Simulation summary

## one Pb atom on free-standing monolayer 1H-TaS2 with one S vacancy in the upper face, where it lands from above
rev-vdW-DF2 results
d_min(Pb–S): 3.03 Å

## Pb adatom on a free-standing 1H-NbS2 monolayer containing a single top-layer S vacancy, adsorption minimum, atom coming from beneath the sheet
rev-vdW-DF2 results
d_min(Pb–S): 2.92 Å